Calculated properties

With HSE, we obtain for an O vacancy with added F near the interface of amorphous ZrO2 on amorphous SiO2 (0.3 Å into the amorphous ZrO2 from interface 1) (remark: one site in one model; shallow levels aren't counted) a most stable defect charge state with the Fermi energy at the amorphous ZrO₂ valence-band edge of 1 e and a q(EF = E_CBM), a-ZrO₂ of -1 e.